First-principles data

| crystal | space group | functional | energy of mixing from CrB and WB in the I41/amd structure [meV/atom] |
|---|---|---|---|
| CrWB2 (chromium tungsten boride) | I4_1md, no. 109 | SevenNet-0 (machine-learned potential) | 5.296 |